Computed values

1. a single Mn adatom at an A step (with a square microfacet) of Zn(0001): r²SCAN+rVV10 (remark: the adatom is metastable, as it's lower once it enters or rearranges the surface) adsorption energy difference between the foot of the step and the terrace (step minus terrace, negative if the step is favored) -0.986 eV